| crystal | system | method | remark | activation energy for permeation, from the gas phase to the top of the easiest path through the glass [eV] | energy barrier for diffusion along the easiest path through the glass (highest point minus lowest-energy site) [eV] |
|---|---|---|---|---|---|
| standard-density a-SiO₂ network prepared by the bond-switch technique | one Ne atom, single-cell bottleneck in a ring containing 7 silicon and 7 oxygen atoms, center-to-nearest-atom distance 2.39 Å in the pristine glass, closest approach 2.49 Å between Ne and O | rev-vdW-DF2 on r²SCAN+rVV10 geometries | the same calculation in r2SCAN+rVV10 missed its lab check on average over such films; the glass is a bond-switching model; the top is approximate, as no saddle converged | 0.26 | 0.35 |